DFT results

We ran SevenNet-0 (machine-learned potential) on NiAgCu5 [I4mm] and found that its energy of formation is 0.05 eV per atom.
Measurements on MnAl (phase not stated) find a formation enthalpy of -43.4 kJ/mol. When MnAl [I41/amd] is calculated with PET-OMat-S (machine-learned potential), the energy of formation is -0.24 eV per atom.
When Pb4Sn4SeS5Te2 [Fmm2] is calculated with GGA-PBEsol, the energy of formation is -0.42 eV per atom.
When Na2LaYTe3S [Pm] is calculated with optB88-vdW (remark: doubtful: it includes the strain energy of another functional's geometry), the energy of formation is -1.59 eV per atom.
We ran r²SCAN+SOC on La3N2S [P-3m1] and found that its energy of formation is -1.86 eV per atom.
When Y3Zn2Al3 [Cmcm] is calculated with HSE06 (remark: doubtful: it includes the strain energy of another functional's geometry), the energy of formation is -0.51 eV per atom.
When V3C2 [P4/mbm] is calculated with RPA@r²SCAN, the energy of formation is -0.39 eV per atom.
When CoPt4 [R-3m] is calculated with r²SCAN, the energy of formation is -0.07 eV per atom.
When Y2Sc2InN5 [C2] is calculated with HSE06, the energy of formation is -1.52 eV per atom.
When Zr2ZnAl [I4/mmm] is calculated with GGA-PBEsol, the energy of formation is -0.37 eV per atom.
We ran r²SCAN+rVV10 on NiCuZnAl [P4mm] and found that its energy of formation is -0.33 eV per atom.
We ran GGA-PBEsol on Nb5Al3 [I4/mcm] and found that its energy of formation is -0.25 eV per atom.
We ran rVV10 on a 2D form of La2PbI2 [R-3m] (1 layer) and found that its energy of formation is -1.28 eV per atom.
We ran GGA-PBEsol on Mg5Pd4In4 [I4/m] and found that its energy of formation is -0.44 eV per atom.
We ran rVV10 on InGaSeTe [P3m1] (remark: doubtful: it relaxed to a cell whose proportions differ from the given one's by over 8%) and found that its energy of formation is -0.35 eV per atom.
When Li2UN2 [P-3m1] is calculated with PBEsol+D4, the energy of formation is -0.97 eV per atom.